First-principles data

r2SCAN ΔSCF gives a hydroxyl's O at interstitial H (charge +1) in amorphous In-Ga-Zn oxide (In:Ga:Zn = 2:1:2) (remark: a learned potential made the glass; some sites aren't minima in HSE06; some sites include a lasting rearrangement of the glass) a 1σ spread of the O 1s core-level binding-energy shift over 28 sites of 0.38 eV.

HSE06 ΔSCF on r2SCAN geometries predicts that the O atom (of those within 4 Å) whose 1s level changes most at an O vacancy (charge +2) in In-Zn-O in the amorphous phase (In:Zn at. ratio 1:2) (remark: not checked against measurements; a learned potential made the glass; some sites aren't minima in HSE06; some sites include a lasting rearrangement of the glass) has a 1σ spread of the O 1s core-level binding-energy shift over 31 sites of 0.36 eV.